formula, system, functional, remark, result
"hydroxylated m-HfO2(-111) termination (per nm²: 2.3 terminal OH, 2.3 μ-OH, 2.3 H2O)", "surface Hf atom (bonded to 6 O, and to O of the adsorbate; 2.0 Å below the adsorbate-free surface's top heavy atom) beside intact adsorbed iPrOH, coverage = 0.76/nm2", r2SCAN+rVV10, -, Hf-O bond length (min) 2.03 angstrom; distance from Hf to its farthest bonded O neighbor 2.28 angstrom; length of the Hf-O bond to the adsorbed species 2.31 angstrom
aluminum nitride (AlN), "Sc–Sc defect pair (Sc_Al–Sc_Al), charge 0, atom: N with 2 Al at 1.85 to 1.86 Å and 2 Sc at 2.03 to 2.06 Å, 2.0 Å from the defect", r²SCAN, -, ground-state Bader charge of N -2.10 e; change in N Bader charge relative to the perfect crystal 0.30 e
the transition state of the gas-phase ligand exchange Rh(C2H4)2(acac) + SiH2Cl2 → Rh(C2H4)2Cl + SiH2ClOC(CH3)(CHC(CH3)(O)), singlet path; acac: acetylacetonate, ωB97X-D3(BJ), -, distance between the Si and O atoms of the bond being made 1.80 angstrom; Si–O Mayer bond order (forming bond) 0.68
an O vacancy near the interface of Al2O3 on As-terminated In0.5Ga0.5As(001), "2.8 Å into the amorphous Al2O3 from interface 1, the upper As-terminated (001) face of In0.5Ga0.5As against Al2O3", HISS, one site in one model; shallow levels aren't counted, stable charge state across the In0.5Ga0.5As band gap 0.00 e
hydroxylated hexagonal La2O3(0001) at a coverage of 10.0 OH per nm², "reaction OH* + H2S → SH* + H2O (surface group's replacement), surface cell area 1.20 nm²", rev-vdW-DF2//r2SCAN+rVV10, not checked against measurements; no saddle was found; the barrier from the intact adsorbed state is unknown; the product isn't quite the equation's, "Ea,overall incl. desorption (largest energy increase from any state to a later one) 0.36 eV"
otherwise H-covered Ge(001)-2×1, "reaction GeCl4(g) → GeCl3* + Cl* (dissociative adsorption) at the two atoms of one dimer (bare Ge and bare Ge), 2.56 nm² cell", r2SCAN+rVV10, -, d(Ge–Ge) at the TS (bond formed) 3.40 angstrom; TS distance between the Cl and Ge atoms that become bonded 2.60 angstrom; transition-state interatomic distance of the Ge–Cl bond broken in the reaction 2.23 angstrom; lower limit of the transition-state imaginary frequency 87 cm⁻¹
baddeleyite (zirconia), "Ta–Ca defect pair (Ta_Zr–Ca_Zr), charge-state-specific ground-state geometry", r²SCAN, not checked against measurements, "lowest principal value of the elastic dipole tensor for q = -1, EF = E_VBM (positive = expansive) 1.6 eV; intermediate principal value of the force dipole tensor (elastic dipole, positive for dilation of the crystal) in the -1 charge state, EF at the valence band top 2.8 eV; maximum principal elastic dipole, charge -1, EF − E_VBM = 0 (positive for expansion) 7.7 eV"
polar orthorhombic (Pca21) Hf0.5Zr0.5O2 with K on 6.25% of the cation sites and compensating vacancies on 4.69% of the O sites, "stress-free, one quasi-random Hf15Zr15K2O61 cell", r2SCAN+rVV10, a more distorted form of the stress-free polar phase is lower, "V per cation 33.89 Å3; average polar distortion amplitude per anion, measured from the fluorite positions 0.301 angstrom"
pristine Ta-terminated θ-TaN (0001) surface, "ordered monolayer of the phosphonic acid C4H11O3P (R-PO(OH)2 → RPO3H* + ½ H2, R = butyl), areal density 3.84 nm⁻², 2-molecule supercell", optB88-vdW on rev-vdW-DF2 geometries, not checked against measurements; noisy by about 0.05 eV, WF of the uncoated surface 5.26 eV
gaseous MoO2Cl(OEt), name: chloro(ethoxo)dioxomolybdenum, G0W0@ωB97X-D3(BJ)//ωB97X-D3(BJ), not checked against measurements, "negative of the energy of occupied level 1 relative to vacuum, counted from the highest, degenerate levels grouped 11.6 eV; negative of the energy of occupied level 2 relative to vacuum, counted from the highest, degenerate levels grouped 11.8 eV; negative of the energy of occupied level 3 relative to vacuum, counted from the highest, degenerate levels grouped 12.1 eV; negative of the energy of occupied level 4 relative to vacuum, counted from the highest, degenerate levels grouped 12.8 eV; negative of the energy of occupied level 5 relative to vacuum, counted from the highest, degenerate levels grouped 13.8 eV; negative of the energy of occupied level 6 relative to vacuum, counted from the highest, degenerate levels grouped 14.2 eV"
clean Mo(110), "band of the bend of SiH bonded to four Mo (the lower in wavenumber of 2 such; one mode per cell) at the reacting site before the step SiH2* → SiH* + H* (earlier: SiH4 dissociates at its bond to H, then the fragment gives H to the face), 1.1 nm² supercell", r2SCAN+rVV10, such values missed their lab check in r2SCAN+rVV10, harmonic wavenumber 464 cm⁻¹; harmonic frequency of the deuterated isotopologue (D replacing H) 337 cm⁻¹
Ga vacancy (V_Ga) near the heterojunction of pseudomorphic Al0.25Ga0.75N with GaN(0001), "1.0 Å inside Al0.25Ga0.75N, measured from interface 2 with the N-polar (000-1) face of GaN, bonded to 4 N", HSE, one site in one model; a metastable level; a broken-symmetry spin state; this method missed its lab check, thermodynamic charge transition level ε(+1/0) referenced to the GaN valence band maximum 0.67 eV; (+1/0) charge transition level below the CBM of GaN 2.54 eV; thermodynamic charge transition level ε(+1/0) referenced to the Al0.25Ga0.75N valence band maximum 0.89 eV; (+1/0) charge transition level below the CBM of Al0.25Ga0.75N 2.83 eV
"V_O filled by one H in amorphous Ga-Sn-O, Ga:Sn = 1:1", "EF at the conduction band edge, referenced to half the total energies of O2 and H2", r²SCAN, "a learned potential made the glass; not checked against measurements; some of its traps are shallow in r2SCAN, and may ionise in a larger cell; at some sites another trap is over 1 eV lower", "root-mean-square deviation of the formation energy from its site average, charge -1 0.65 eV"
gallium nitride (GaN), "Li–Fe defect pair (Li_i–Fe_Ga), charge 0, spin 2, about Cs symmetry, nucleus: Ga with 4 N at 1.91 to 1.96 Å, 3.06 Å from the atom with the most spin, mean of 2 alike", HSE, the isotropic part lacks core polarization, gallium-69 hyperfine parameter along the principal axis of weakest coupling 8.21 MHz; intermediate-magnitude principal value of the ⁶⁹Ga hyperfine tensor 9.20 MHz; ⁶⁹Ga principal hyperfine coupling constant (largest in magnitude) 10.9 MHz
Pca2_1 ZrO2 (100) slab in vacuum (6 cation layers), "polar along c, 1×2 lateral cell, bare faces, 2 Nd for Zr with 1 O vacancy per 51 Å², dopants in the innermost layers", one-shot HSE06 on r2SCAN+rVV10 orbitals and geometries, not checked against measurements; the doped film is only metastable, ΔE_sol for host + hexagonal Nd2O3 → Nd-doped host + monoclinic ZrO2 0.647 eV per Nd
H-covered Ge(110), "neutral S atom on Ge's site, 1.36 nm² cell", HSE06-D3(BJ)//r2SCAN+rVV10, r2SCAN+rVV10 missed its lab check, "segregation energy from layer 6 to layer 4, negative if favorable 0.00 eV"